Simulation summary

At the revTPSS level, L12 TiPd3 (-1% equibiaxial strain in (001)) shows a density of states within about 0.2 eV of the Fermi level of 0.509 states/eV per atom, a mean Fermi velocity of 2.209 10⁵ m/s, an energy relative to the unstrained cell of 3.137 meV/atom and a mean in-plane stress, positive in tension of -3.151 GPa.
According to PBEsol, Hf2WSi6 (#21) has a density of states within about 0.2 eV of the Fermi level of 0.227 states/eV per atom, a shear modulus (Hill average) of 132.8 GPa, a Young's modulus (Hill average) of 316.8 GPa, a Poisson's ratio (Hill average) of 0.193, a longitudinal speed of sound in a polycrystal of 6.286 km/s and a transverse speed of sound in a polycrystal of 3.877 km/s.
According to OFR2, Mg2Zr2Hg (#139) has a density of states within about 0.2 eV of the Fermi level of 0.895 states/eV per atom.
At the r2SCAN+rVV10 level, TaAu (P4/mmm) shows a density of states within about 0.2 eV of the Fermi level of 0.603 states/eV per atom and a mean Fermi velocity of 6.783 10⁵ m/s.
According to PBEsol, ZrVAs2 (P63mc) (remark: not the ground state) has a density of states within about 0.2 eV of the Fermi level of 0.875 states/eV per atom, a spin polarisation near the Fermi level of 56.67 %, a shear modulus (Hill average) of 35.03 GPa, a Young's modulus (Hill average) of 96.02 GPa, an elastic constant C11 of 138.1 GPa and an elastic constant C12 of 129.4 GPa.
At the optPBE-vdW level, Ti2VGe2Si4 (#21) shows a density of states within about 0.2 eV of the Fermi level of 0.378 states/eV per atom.
According to r2SCAN, MnSnN2 (I-42d) (on the lattice of ZnSnN2) has a density of states within about 0.2 eV of the Fermi level of 0.075 states/eV per atom, a spin polarisation near the Fermi level of 79.54 % and a largest spin moment on one atom of 4.087 μB.
According to TM, TiNbMoAl (#99) ([001]–[110] shear strain: +1.8%) has a density of states within about 0.2 eV of the Fermi level of 0.508 states/eV per atom, a mean Fermi velocity of 2.832 10⁵ m/s, an energy relative to the unstrained cell of 1.463 meV/atom and a shear stress of 1.522 GPa.
At the mBEEF level, BaSrAg4Ge2Si2 (#38) (+1.5% equibiaxial strain in (001)) shows a density of states within about 0.2 eV of the Fermi level of 0.330 states/eV per atom.
According to r2SCAN+SOC, Ta3Cr (P4/mmm) (-1% biaxial strain in the (100) plane) has a density of states within about 0.2 eV of the Fermi level of 1.193 states/eV per atom, a mean Fermi velocity of 4.245 10⁵ m/s, an energy relative to the unstrained cell of 2.059 meV/atom and a mean in-plane stress, positive in tension of -2.211 GPa.
According to TPSS, Zr2CAs (#160) has a density of states within about 0.2 eV of the Fermi level of 0.668 states/eV per atom and a mean Fermi velocity of 3.534 10⁵ m/s.
According to LDA, Hg2SnPbAs4 (#121) has a density of states within about 0.2 eV of the Fermi level of 0.158 states/eV per atom, a shear modulus (Hill average) of 20.46 GPa, a Young's modulus (Hill average) of 54.85 GPa, an elastic constant C11 of 75.37 GPa, an elastic constant C12 of 47.32 GPa and an elastic constant C13 of 49.15 GPa.
At the HSE06 level, NbCoGa2 (#123) (in the VCoGa2 lattice) shows a density of states within about 0.2 eV of the Fermi level of 0.244 states/eV per atom, a spin polarisation near the Fermi level of -16.88 % and a largest spin moment on one atom of 1.132 μB.
At the SCAN+rVV10 level, C15b MgCu4Sn (+2% equibiaxial strain in (001)) shows a density of states within about 0.2 eV of the Fermi level of 0.142 states/eV per atom, an energy relative to the unstrained cell of 5.572 meV/atom and a mean in-plane stress, positive in tension of 3.828 GPa.
According to revTPSS, Ti4SeS (#187) (remark: doubtful: the average over energy may be far from the value at the Fermi level itself, and can even change the other way) has a density of states within about 0.2 eV of the Fermi level of 0.607 states/eV per atom.
At the HSE12 level, Al3Sn (Pm-3m) shows a density of states within about 0.2 eV of the Fermi level of 0.320 states/eV per atom.
According to vdW-DF2, Mo2RhCu (#123) has a density of states within about 0.2 eV of the Fermi level of 1.160 states/eV per atom and a mean Fermi velocity of 3.311 10⁵ m/s.
According to HSE06+D3(BJ), PdNiTe4 (#10) ([001]–[010] shear strain: +2.25%) has a density of states within about 0.2 eV of the Fermi level of 0.353 states/eV per atom, an energy relative to the unstrained cell of 1.897 meV/atom and a shear stress of 1.222 GPa.
According to r2SCAN+SOC, CaRu2Al3 (#123) has a density of states within about 0.2 eV of the Fermi level of 0.489 states/eV per atom.
According to r2SCAN, TaVPt6 (Cmmm) (+2.4% biaxial strain in the (001) plane, other dimensions held) has a density of states within about 0.2 eV of the Fermi level of 0.594 states/eV per atom, a spin polarisation near the Fermi level of 31.03 %, a largest spin moment on one atom of 1.661 μB, an energy relative to the unstrained cell of 32.07 meV/atom and a mean in-plane stress, positive in tension of 13.13 GPa.
At the PBEsol level, NiCu3 (#221) (in the NiPt3 lattice) (remark: doubtful) shows a density of states within about 0.2 eV of the Fermi level of 0.660 states/eV per atom and a mean Fermi velocity of 3.479 10⁵ m/s.
According to HSE06, Zr2Ga (I4/mmm) has a density of states within about 0.2 eV of the Fermi level of 0.540 states/eV per atom and a mean Fermi velocity of 5.041 10⁵ m/s.
According to r2SCAN, SrCaAuZn (Amm2) has a density of states within about 0.2 eV of the Fermi level of 0.631 states/eV per atom, a mean Fermi velocity of 4.382 10⁵ m/s, a Drude plasma energy (mean over directions) of 4.020 eV and a resistivity times mean free path, ρλ (mean over directions) of 18.91 10⁻¹⁶ Ω m².
At the r2SCAN level, Ta4W3Al (Pmmm) shows a density of states within about 0.2 eV of the Fermi level of 0.511 states/eV per atom.